Simulation summary

DD-PBE0 on HSE06 geometries run on monoclinic hafnium oxide (space group P2₁/c), H-Sc pair (Hᵢ–Sc_Hf), charge state +1, total spin 1/2, approximate point group C1 finished: total hydrogen spin population = 0.00 electrons, total hafnium spin population = -0.03 electrons, total oxygen spin population = 1.04 electrons, total scandium spin population = -0.01 electrons
HSE06 run on HZO (space group Pc), H-Sc pair (Hᵢ–Sc_Hf), polar orthorhombic, layer-by-layer Hf/Zr ordering on (001), defect charge +1, total spin 1/2, defect point group ≈ C1 finished: total hydrogen spin population = 0.00 electrons, total hafnium spin population = -0.01 electrons, total oxygen spin population = 1.04 electrons, total scandium spin population = -0.01 electrons, total zirconium spin population = -0.02 electrons
PBEsol on HSE06 geometries run on C-type yttrium oxide, H-Hf pair (Hᵢ–Hf_Y), q = +1, S = 1/2, 6-fold coordinated Y site with a mean O–Y distance of 2.28 Å, approximate C1 symmetry (remark: this charge is never the stable one) finished: total hydrogen spin population = 0.52 electrons, total hafnium spin population = 0.00 electrons, total oxygen spin population = 0.46 electrons, total yttrium spin population = 0.02 electrons